Simulation summary

[r2SCAN meta-GGA] B_Si at the (114)[1-10] symmetric tilt grain boundary in C11b WSi2, substituting for Si 0.4 Å from the boundary plane, one solute atom per 0.82 nm² (remark: not checked against measurements; the solute relaxes over 1 Å off that site): bulk-to-segregation-site energy difference for the solute, substitutional in bulk WSi2 as reference (negative = exothermic segregation) = -0.50 eV